DFT results

crystal; case; method; remark; ¹⁷O C_Q [MHz]
amorphous InGaZnO4; "O atom (bonded to 1 In, 1 Ga and 2 Zn; 2.75 Å from the defect) at interstitial H (charge +1; as a hydroxyl; nearest metals Ga at 2.5 Å, Zn at 2.5 Å, Zn at 2.7 Å, Ga at 2.8 Å and Ga at 3.0 Å)"; HSE06 on r2SCAN geometries; "such values missed their lab check; a learned potential made the glass; includes a lasting rearrangement of the glass"; -2.63